Computed values

WMo3 [P4/mmm] | revPBE (remark: doubtful) | density of states within about 0.2 eV of the Fermi level 0.495 states/eV per atom
ScAlGaN3 [No. 156] | DFT (PBEsol) | long-wavelength refractive index (mean over directions) 2.831
In3GaP4 [P-43m] | DFT (PBEsol) | density 4.658 g/cm³ | mean distance to the nearest neighbour 2.443 Å | lattice constant a 5.767 Å | mean distance from In to its 4 nearest neighbours 2.536 Å | mean distance from Ga to its 4 nearest neighbours 2.387 Å
calcium carbodiimide [No. 166] | GW (G0W0@PBEsol) | computed band gap 5.46 eV
cubic zirconium mononitride | TPSS | density of states within about 0.2 eV of the Fermi level 0.333 states/eV per atom | mean Fermi velocity 10.20 10⁵ m/s
CsCl-type LiHg | DFT (PBEsol) | density 9.934 g/cm³ | mean distance to the nearest neighbour 2.824 Å | lattice constant a 3.261 Å | mean distance from the Hg site to its 8 nearest neighbours 2.824 Å; vs observed: a = 3.315 Å (CsCl type)
ordered Ga0.5Al0.5P [No. 115] | DFT (PBEsol) | bulk modulus 86 GPa
ordered In0.5Ga0.5O [No. 166] | PET-OMat-S (machine-learned potential) | volume 13.3 Å³ per atom
KTaSe3 [No. 221] | DFT (PBE) | volume 26.7 Å³ per atom
CsAu2 [No. 191] | PBE+D3 (remark: doubtful) | mean Fermi velocity 9.287 10⁵ m/s
GaBAs2 [No. 122] | DFT (PBEsol) | elastic Debye temperature 458.4 K
anti-NiAs-type niobium mononitride, biaxially strained by +1% in the (0001) plane | PET-MAD-S 1.6 (machine-learned potential) | energy relative to the unstrained cell 4.172 meV/atom | mean in-plane stress, positive in tension 6.166 GPa